La3IrNi2Zn3 (P-62m), (10-10) surface, 18.5 Å film by HSE06 hybrid DFT (remark: doubtful: it includes the strain energy of another functional's geometry) => γ_surf 1.06 J/m²
orthorhombic Zr3SiN(100) (Cmcm, No. 63), 3.4 Å film by PET-MAD-S 1.6 (machine-learned potential) => γ_surf 2.08 J/m²
orthorhombic ScIrAl2(001) (Cmcm, No. 63), 14.0 Å film by HSE06 hybrid DFT (remark: doubtful: it includes the strain energy of another functional's geometry) => γ_surf 1.72 J/m²
Ca2Zn2SiGe (P-6m2), (11-20) surface, 8.4 Å film by DFT-LDA (remark: doubtful: it includes the strain energy of another functional's geometry) => γ_surf 1.22 J/m²
orthorhombic ordered Cd0.5Hg0.5S(010) (Pmc21, No. 26), 21.5 Å film by PBEsol+D3(BJ) (remark: doubtful: it includes the strain energy of another functional's geometry) => γ_surf 0.51 J/m²
cubic Co2AlSi(110) (Fm-3m, No. 225), 5.9 Å film by BEEF-vdW (remark: doubtful: it includes the strain energy of another functional's geometry) => γ_surf 1.74 J/m²
hexagonal Na3Ba3PBi2(10-10) (P-62m, No. 189), 7.2 Å film by HISS (remark: doubtful: it includes the strain energy of another functional's geometry) => γ_surf 0.62 J/m²
trigonal NiAl5(11-20) (P-3m1, No. 164), 7.0 Å film by MEAM (force field) => γ_surf 1.06 J/m²
cubic NiSeS(001) (P213, No. 198), 8.5 Å film by HISS (remark: doubtful: it includes the strain energy of another functional's geometry) => γ_surf -0.60 J/m²
tetragonal Ir8Pd(001) (I4/mmm, No. 139), 5.7 Å film by r2SCAN meta-GGA => γ_surf 2.94 J/m²
Sr2PbO4-type Cd2SnO4(110), 9.7 Å film by vdW-DF-cx (remark: doubtful: it includes the strain energy of another functional's geometry) => γ_surf 1.36 J/m²
rhombohedral InAl3P2Sb2(11-20) (R3m, No. 160), 8.4 Å film by vdW-DF2 (remark: doubtful: it includes the strain energy of another functional's geometry) => γ_surf 0.51 J/m²